First-principles data

Compound  Space group  Method  Compression modulus [GPa]
Cu2CdSiSe4  Ama2  PBEsol  63
TlAgPtF6  P312, No. 149  PBEsol  26
MgTiCl6  R-3, No. 148  HSE06  23
Co2Pt2Ni  Imm2, No. 44  EAM (force field)  202
Ca3Hg2As4  C2/m, No. 12  r2SCAN  51
Ta3V2CN4  P3m1, No. 156  PET-OMat-S (machine-learned potential)  320
HfSiS  P4/nmm, No. 129  PET-MAD-S 1.6 (machine-learned potential)  136
InAl4Sb4As  I-4  PET-OMAD-S+D3(BJ) (machine-learned potential)  56